Computed values

trigonal F₆Rb₂Tc (No. 164) (temperature: 300 K) was studied in r2SCAN, where its lattice thermal conductivity equals 1.2 W m-1 K-1, its κ_L (isotopically pure) equals 1.2 W m-1 K-1, its polycrystalline lattice thermal conductivity (100 nm grain size) equals 1.1 W m-1 K-1, its lattice thermal diffusivity equals 0.53 mm²/s, its isochoric heat capacity per unit volume equals 2.19 MJ/(m³ K) and its anharmonic phonon linewidth as a percentage of phonon frequency (weighted by heat capacity) equals 5.3.
omeiite (OsAs2) (Pnnm) was studied in r²SCAN+SOC (remark: The undoped crystal's own electrons and holes change the coefficient by 10 μV/K or more up to 10¹⁸ per cm³ at 600 K and up to 10¹⁹ at 900 K, and the second set's often at heavier doping and lower temperature too. Those values, of which some even have their sign reversed, hang on the gap, and on giving electrons and holes the same relaxation time. r2SCAN usually makes a gap too narrow. HSE06 gives these bands a gap of 1.20 eV), where its undoped electrical conductivity over relaxation time along the a axis at 600 K equals 0.012 ×10¹⁸ per Ω m s, its undoped electrical conductivity over relaxation time along the a axis at 900 K equals 0.23 ×10¹⁸ per Ω m s, its undoped conductivity σ along lattice vector b divided by scattering time τ at 600 K equals 0.0079 ×10¹⁸ per Ω m s, its undoped conductivity σ along lattice vector b divided by scattering time τ at 900 K equals 0.20 ×10¹⁸ per Ω m s, its undoped conductivity σ along lattice vector c divided by scattering time τ at 600 K equals 0.012 ×10¹⁸ per Ω m s and its undoped conductivity σ along lattice vector c divided by scattering time τ at 900 K equals 0.27 ×10¹⁸ per Ω m s.